Simulation summary

PbGeClF3 (P213, No. 198)
functional: HSE
calculated smallest direct band-gap energy E_g,dir: 5.21 eV
bandgap calculated with spin–orbit coupling (SOC): 4.50 eV

Na5InO4 (Pmmn, No. 59)
functional: HSE
calculated smallest direct band-gap energy E_g,dir: 3.31 eV
density: 3.19 g/cc
energy above the convex hull of competing phases: -16 meV per atom

Ni5CuB6 (Amm2), (031) surface, no spin
functional: r²SCAN
surface energy γ: 1.72 J/m2

Cs6K3Al3H4F14 (Immm)
functional: r²SCAN
net spin moment: 0.00 μB/atom